[r²SCAN] ScCu5Ga6Si (Cm), close pair: lattice constant a = 9.753 Å, lattice constant b = 8.734 Å, lattice constant c = 9.734 Å, shortest distance between the two Si atoms = 2.466 Å
[r²SCAN] Zr3Zn3N (Fd-3m), Ta_Zr, 1 in 12: lattice constant a = 12.04 Å, mean distance from the doped site to its 2 nearest neighbours = 2.165 Å, change in volume per atom = -0.938 %